Computed values

Experimentally, unstrained ZrS3 (ZrSe3 type, P21/m) has a smallest direct gap of 2.57 eV (single crystal, E perpendicular to b, optical absorption). r2SCAN+D3(BJ) gives ZrS3 (zirconium trisulfide) [P2_1/m] (uniaxially strained by +2% along [100]) a theoretical smallest direct gap of 1.520 eV.
r2SCAN gives Cd3ZnTe3S [Pmm2] (-1% uniaxial strain along [001]) a theoretical smallest direct gap of 0.906 eV.
HSE03 predicts that AgCuHfSe3 [Cmcm] (on the lattice of InCuHfSe3) has a theoretical smallest direct gap of 0.625 eV.
GW (G0W0 from r2SCAN) predicts that CsYIn2I4Br2 [P1] (+1% uniaxial strain along [001]) has a theoretical smallest direct gap of 4.026 eV.
HSE06 gives MgCdO2 [R3m] (4 GPa) a theoretical smallest direct gap of 2.206 eV.
HSE12 predicts that GaAlB2N4 [R3m] has a theoretical smallest direct gap of 5.474 eV.
HSE06 gives AuCuIn2S4 [I-4] a theoretical smallest direct gap of 0.912 eV and a hole mass (harmonic mean over directions) of 0.414 m_e.
M06-SX gives Mg2Cd2ZnSe5 [Imm2] a theoretical smallest direct gap of 2.487 eV.